{"compound": "SrPdNiGa5", "space_group": "Imm2", "system": "(010) surface, 10.7 Å film", "method": "DFT (r2SCAN)", "WF [eV]": 3.95}
{"compound": "BaYb2NiO5", "space_group": "Immm", "system": "(100) surface, 5.5 Å film", "method": "DFT (LDA)", "WF [eV]": 3.98}
{"compound": "SrPd2Si2", "space_group": "I4/mmm", "system": "(100)-oriented surface, 4.3 Å film", "method": "DFT (r2SCAN)", "WF [eV]": 3.52}
{"compound": "Co2Zn2Ga", "space_group": "P4/mbm", "system": "(100)-oriented surface, 5.9 Å film", "method": "DFT (r2SCAN)", "remark": "doubtful: this method may have relaxed the cell to another structure than the given one", "WF [eV]": 4.48}
{"compound": "AgAl", "system": "(100) film, about 9 Å thick ({110} on the underlying cubic axes)", "method": "DFT-PBEsol", "WF [eV]": 4.16}
{"compound": "Y2RhSn", "space_group": "P21/m", "system": "(010)-oriented surface, 3.9 Å film", "method": "TM", "WF [eV]": 3.60}
{"compound": "Y3Sc2", "system": "(001) film, about 8 Å thick ({11-21} on the underlying hexagonal axes)", "method": "DFT (LDA)", "WF [eV]": 3.30}
{"compound": "Sc3Ir2Zn", "space_group": "P4/mmm", "system": "(101)-oriented surface, 12.1 Å film", "method": "DFT (r2SCAN)", "WF [eV]": 3.79}
{"compound": "TaMnPt2", "space_group": "I4/mmm", "system": "(100)-oriented surface, 5.8 Å film", "method": "hybrid DFT (HSE06)", "WF [eV]": 4.55}
{"compound": "WIr2Al", "system": "(110) thin film, about 10 Å thick, with Ag for the outermost Al", "method": "DFT (r2SCAN)", "WF [eV]": 5.01}
{"compound": "Ta3Nb4", "space_group": "I4/mmm", "system": "(110)-oriented surface, 4.6 Å film", "method": "DFT-PBEsol", "WF [eV]": 4.57}
{"compound": "TiHfNbC3", "space_group": "I4mm", "system": "(110) surface, 8.9 Å film", "method": "DFT (r2SCAN)", "WF [eV]": 3.83}